Calculated properties

r²SCAN predicts that the HfPtZn (100) surface (Cmcm) (film thickness 8.6 Å) has an average nearest-neighbor distance ⟨dNN⟩ of 2.644 Å, a height difference between the highest and lowest nuclei in the film of 6.600 Å and a shortest interatomic distance of 2.618 Å.

GGA-PBEsol gives La4Cu4S7O (R3m) a volumetric mass density of 4.193 g/cm3, an average nearest-neighbor distance ⟨dNN⟩ of 2.204 Å, a lattice parameter a of 8.567 Å, a lattice parameter c of 19.63 Å, a mean nearest-neighbor distance dNN(O) of 1.886 Å and a mean nearest-neighbor distance dNN(S) of 2.123 Å.